Computed values

Crystal	Symmetry	System	observed	Method	Remark	Result
CN5Ta6	Amm2	-	-	PBE	-	formation energy -1.05 eV/atom
ordered Zr0.5Ti0.5Si	-	(100) slab, about 7 Å thick (on the ordered crystal's own axes), with Ta for the outermost Ti	-	PBEsol	-	mean distance to the nearest neighbour 2.497 Å; height between the outermost atoms 5.803 Å; distance from a replaced site to the nearest atom of the rest of the film 2.484 Å
(001)-oriented Co2Fe3 surface	I4/mmm	14.1 Å film	-	PBEsol	-	surface energy 2.94 J/m2
(101)-oriented Pb4Pt surface	P4/nbm	4.4 Å film	-	r2SCAN+SOC	-	density of states within about 0.2 eV of the Fermi level 0.542 states/eV per atom
(100)-oriented GeTiY surface	P4/nmm	4.0 Å film	-	PBEsol	-	mean distance to the nearest neighbour 2.684 Å; distance between the film's outermost nuclei 2.108 Å; shortest distance between two atoms 2.618 Å
(110)-oriented FeGa surface	Pm-3m	10.2 Å film	-	PBEsol	-	density of states within about 0.2 eV of the Fermi level 0.971 states/eV per atom; spin polarisation near the Fermi level -46.26 %; largest spin moment on one atom 1.935 μB
(10-10)-oriented N3VZr2 surface	P-3m1	5.4 Å film	-	PBEsol	doubtful	electron affinity 3.18 eV
(001)-oriented rutile-type O2Zr surface	P4_2/mnm	6.5 Å film	-	PBEsol	-	mean distance to the nearest neighbour 1.950 Å; distance between the film's outermost nuclei 4.995 Å; shortest distance between two atoms 1.929 Å
ordered Mg0.5Zn0.5O	P3m1	-	Mg0.5Zn0.5O (alloy): band gap 4.5 eV (film, metastable solid solution)	r2SCAN	-	calculated band gap 2.12 eV
Au2I2PTe3	Pm	-	-	PET-OMat-S (machine-learned potential)	-	shear modulus (Hill average) 9.87 GPa; Young's modulus (Hill average) 26.65 GPa; highest zone-centre vibration of the computed cell 270.5 cm⁻¹; Poisson's ratio (Hill average) 0.350; longitudinal speed of sound in a polycrystal 2.428 km/s; transverse speed of sound in a polycrystal 1.165 km/s
ordered In0.25Al0.75As	P-43m	-	-	PBE	-	density 4.132 g/cm³; mean distance to the nearest neighbour 2.512 Å; lattice constant a 5.839 Å; mean distance from Al to its 4 nearest neighbours 2.494 Å
InGa4As4Sb	R3m	(11-20) surface, 6.2 Å film	-	PBEsol	-	calculated smallest direct gap 0.369 eV
ordered Si0.5Ge0.25Sn0.25	R3m	neutral Ge vacancy (VGe), 28-atom cell	-	PBE	-	mean outward shift of the defect site's first shell of neighbours -0.397 Å; largest shift of a host atom 0.501 Å
Nb4NiSi	P4/mcc	Cu-on-Ni substitution (CuNi), 1 in 4	-	PBEsol	-	substitution energy 0.81 eV
GaInO3	P6_3/mmc	Cd-on-Ga substitution (CdGa), 1 in 6	-	PBE	-	substitution energy 3.65 eV
AgLiO6Ta2	R3	Cd-on-Ag substitution (CdAg), 1 in 4	-	PBE	doubtful: it includes the strain energy of another functional's geometry	substitution energy -0.26 eV
Co3Fe3NiPd2	P31m	-	-	PBEsol	-	spin polarisation near the Fermi level -72.31 %; largest spin moment on one atom 2.615 μB
Zr3O	P6322	V substituting for Zr, 1 in 18	-	PBE	-	density of states within about 0.4 eV of the Fermi level 0.706 states/eV per atom
(11-20)-oriented CdMnTe2 surface	P3m1	9.0 Å film	-	HSE06	not the ground state	ionization potential 5.52 eV
(010)-oriented Al3NPSb surface	Cm	7.3 Å film	-	PBEsol	-	electron affinity 4.04 eV
(111)-oriented AuCu3-type In3Y surface	-	5.4 Å film	-	r2SCAN	doubtful: it includes the strain energy of another functional's geometry	surface energy 0.79 J/m2
PtSe4Sn	P2/c	2D form, 2 layers	-	PBE	-	electron affinity 4.80 eV
CuPt-ordered GaAlAs2	R3m	(11-20) surface, 4.0 Å film	-	HSE06@PBE	-	ionization potential 5.82 eV
ordered WSe1.5S0.5	Cm	2D form, 1 layer	-	vdW-DF	-	calculated band gap 1.75 eV
(100)-oriented Au3In surface	Pmmn	7.1 Å film	-	r2SCAN	-	density of states within about 0.2 eV of the Fermi level 0.449 states/eV per atom
AlGaNP	P3m1	Pb-on-Ga substitution (PbGa), 1 in 9	-	PBEsol	-	lattice constant a 3.474 Å; lattice constant c 5.888 Å; mean distance from the doped site to its nearest neighbour 2.342 Å; change in volume per atom 2.387 %
Al2P3Sc	P-6m2	-	-	PBE	doubtful: the average over energy may be far from the value at the Fermi level itself, and can even change the other way	density of states within about 0.4 eV of the Fermi level 0.233 states/eV per atom
AlAs5Ga2In2	Imm2	-	-	PBE	doubtful: it includes the strain energy of another functional's geometry	formation energy -0.31 eV/atom
HfWO4	P21	(100) surface, 14.9 Å film	-	PBE	-	electron affinity 4.28 eV
Bi2Sb4Te9	Cm	2D form, 1 layer	-	PBE+D3(BJ)	-	formation energy -0.07 eV/atom
BiInSe3	C2/m	2D form, 2 layers	-	PBE+D3(BJ)	-	ionization potential 5.66 eV
S8Ti5	C2/m	N-on-S substitution (NS) (site 2 of 3), 1 in 16	-	vdW-DF-C09	-	density of states within about 0.4 eV of the Fermi level 0.500 states/eV per atom